tin (Pbam)
functional: PBEsol
remark: metallic, and in good metals electrons carry most of the heat; the lattice part leaves out scattering by electrons, so may be too high
lowest zone-center optical phonon frequency (negative if imaginary): 26.50 cm⁻¹
average lattice thermal conductivity at room temperature: 4.776 W/(m·K)
orientation-averaged phonon thermal conductivity at room temperature for isotopically pure material: 4.857 W/(m·K)
experiment: Sn (β (white tin), I41/amd): thermal conductivity = 0.64 W/(cm K)

Zn2Sb2O7 (C2/c)
functional: SevenNet-0 (machine-learned potential)
lowest zone-center optical phonon frequency (negative if imaginary): 31.93 cm⁻¹